LiScNiSi (space group F-43m)
functional: DFT (PBEsol)
remark: without LO-TO splitting
ω_max(Γ): 460 1/cm

In2Pd6B (space group #225)
functional: PET-MAD-S 1.6 (machine-learned potential)
remark: without LO-TO splitting
ω_max(Γ): 572 1/cm

MgTiPd4 (space group #65)
functional: SevenNet-0 (machine-learned potential)
remark: doubtful: it relaxed to a cell whose proportions differ from the given one's by over 8%; without LO-TO splitting
ω_max(Γ): 249 1/cm

BaFeSeO6 (space group #149)
functional: DFT (PBEsol)
remark: without LO-TO splitting
ω_max(Γ): 699 1/cm